Calculated properties

compound & symmetry & functional & remark & electron effective mass [m_0] \\
\hline
Li4Sr4As3P & Pm & DFT-PBEsol & - & 0.48 \\
BiSbTe3 & Pmn21 & HISS & doubtful & 0.22 \\